When B3 Mo5 [#140] is calculated with r2SCAN, the shear modulus G is 178 GPa, the modulus of elasticity is 449 GPa, the Poisson ratio is 0.26, the mass density is 9.05 g/cm^3, the hydrostatic bulk modulus is 310 GPa and the universal anisotropy index A^U is 0.07.
When Ge4 Mn1 Rh3 Sr2 [#115] is calculated with r2SCAN, the shear modulus G is 30.1 GPa, the modulus of elasticity is 81.8 GPa, the Poisson ratio is 0.36, the mass density is 7.21 g/cm^3, the hydrostatic bulk modulus is 96.1 GPa and the universal anisotropy index A^U is 1.2.
When Al3 Cu1 Mg3 Si2 [#189] is calculated with r2SCAN, the shear modulus G is 52.7 GPa, the modulus of elasticity is 130 GPa, the Poisson ratio is 0.24, the mass density is 3.00 g/cm^3, the hydrostatic bulk modulus is 82.9 GPa and the universal anisotropy index A^U is 0.05.
When Co2 Cu1 Sc4 Zn1 [#166] is calculated with r2SCAN, the shear modulus G is 49.2 GPa, the modulus of elasticity is 125 GPa, the Poisson ratio is 0.27, the mass density is 5.31 g/cm^3, the hydrostatic bulk modulus is 90.3 GPa and the universal anisotropy index A^U is 0.30.
When Ge1 La1 Pd1 [#109] is calculated with r2SCAN, the shear modulus G is 28.3 GPa, the modulus of elasticity is 77.3 GPa, the Poisson ratio is 0.36, the mass density is 7.60 g/cm^3, the hydrostatic bulk modulus is 93.6 GPa and the universal anisotropy index A^U is 0.21.
When Al6 Ni1 Ru5 [#71] is calculated with r2SCAN, the shear modulus G is 114 GPa, the modulus of elasticity is 290 GPa, the Poisson ratio is 0.27, the mass density is 7.70 g/cm^3, the hydrostatic bulk modulus is 212 GPa and the universal anisotropy index A^U is 0.16.
When Pd12 Sc3 Sn1 [#123] is calculated with r2SCAN, the shear modulus G is 58.7 GPa, the modulus of elasticity is 157 GPa, the Poisson ratio is 0.34, the mass density is 10.1 g/cm^3, the hydrostatic bulk modulus is 161 GPa and the universal anisotropy index A^U is 1.1.
When Au1 Mg1 Pd1 Y1 [#216] is calculated with r2SCAN, the shear modulus G is 16.1 GPa, the modulus of elasticity is 45.8 GPa, the Poisson ratio is 0.42, the mass density is 8.76 g/cm^3, the hydrostatic bulk modulus is 93.5 GPa and the universal anisotropy index A^U is 0.51.
We ran r2SCAN+rVV10 on rubidium pentasulfide [#19] and found that its shear modulus G is 8.3 GPa, its modulus of elasticity is 21.4 GPa, its Poisson ratio is 0.28, its mass density is 2.83 g/cm^3, its hydrostatic bulk modulus is 16.2 GPa and its universal anisotropy index A^U is 0.24. Experiment gives it a density of 2.618 g/cm³ (rhombic, 288 K).
When Li4 Mn1 O6 Ti1 [#5] is calculated with r2SCAN+U, the shear modulus G is 82.4 GPa, the modulus of elasticity is 201 GPa, the Poisson ratio is 0.22, the mass density is 3.67 g/cm^3, the hydrostatic bulk modulus is 118 GPa and the universal anisotropy index A^U is 0.97.
We ran r2SCAN on Ga2 In3 Ni1 Y3 [#189] and found that its shear modulus G is 59.4 GPa, its modulus of elasticity is 144 GPa, its Poisson ratio is 0.21, its mass density is 6.94 g/cm^3, its hydrostatic bulk modulus is 83.3 GPa and its universal anisotropy index A^U is 0.24.
We ran r2SCAN on RhPt2Zn6 [C2/m] and found that its shear modulus G is 54.9 GPa, its modulus of elasticity is 146 GPa, its Poisson ratio is 0.33, its mass density is 11.7 g/cm^3, its hydrostatic bulk modulus is 146 GPa and its universal anisotropy index A^U is 1.4.
When Na1 O6 Rh1 Sr3 [#167] is calculated with r2SCAN, the shear modulus G is 52.4 GPa, the modulus of elasticity is 134 GPa, the Poisson ratio is 0.28, the mass density is 5.26 g/cm^3, the hydrostatic bulk modulus is 103 GPa and the universal anisotropy index A^U is 0.10.
We ran r2SCAN on Mn1 S6 Ti1 Zr2 [#146] and found that its shear modulus G is 36.3 GPa, its modulus of elasticity is 94.9 GPa, its Poisson ratio is 0.31, its mass density is 3.91 g/cm^3, its hydrostatic bulk modulus is 81.4 GPa and its universal anisotropy index A^U is 0.22.
When Ba2 In1 S5 Sc1 [#36] is calculated with r2SCAN+rVV10, the shear modulus G is 27.5 GPa, the modulus of elasticity is 69.3 GPa, the Poisson ratio is 0.26, the mass density is 4.30 g/cm^3, the hydrostatic bulk modulus is 47.0 GPa and the universal anisotropy index A^U is 0.33.
When Hf2NbC3 [P-3m1] is calculated with r2SCAN, the shear modulus G is 208 GPa, the modulus of elasticity is 496 GPa, the Poisson ratio is 0.19, the mass density is 11.2 g/cm^3, the hydrostatic bulk modulus is 269 GPa and the universal anisotropy index A^U is 0.03.